DFT results

| compound | space group | system | method | remark | result |
|---|---|---|---|---|---|
| Y$_2$AuIn$_8$ | #123 | neutral vacancy on the indium sublattice (site 1 of 3), 33-atom cell | HSE | - | D(E) averaged from about 0.4 eV below to about 0.4 eV above E$_F$ 0.344 states/eV per atom |
| La$_2$PdIn$_2$ | #12 | (010) surface plane, 6.0 Å film | rev-vdW-DF2 | - | electron work function 3.5 eV |
| InB$_2$P$_2$As | #156 | (11-20) surface plane, 7.0 Å film | GGA-PBEsol | - | E$_{surf}$ 0.5 J/m^2 |
| Nb$_6$VPd | #139 | (100) surface plane, 9.1 Å film | SG4 | doubtful: it includes the strain energy of another functional's geometry | E$_{surf}$ 2.4 J/m^2 |